DFT results

With r2SCAN meta-GGA, we obtain for Ni₃Ca₂As (space group R-3m, #166) a cell volume per atom of 15.9 A^3/atom.